First-principles data

formula; case; theory; remark; result
fcc Ir bicrystal with an asymmetric 52.2° Σ75 boundary (3 -4 0)∥(2 -11 10) and interstitial O at the boundary; site ranked 120 of 132 from the most stable by a learned potential, 0.9 solute atoms per nm²; DFT-PBEsol; not checked against measurements; segregation energy relative to the most stable bulk Ir site (negative = bound) 0.34 eV
Al diffusion along the coincidence interface of Ir(111) with Si-terminated 3C-SiC(111); matched at 4:3 surface cells, rotated by 30°, SiC strained by 1.9% and 1.9%; RPBE; "the same calculation in r2SCAN missed its lab check; an idealized interface"; segregation energy relative to the most stable site in bulk Ir (negative = favourable) -0.28 eV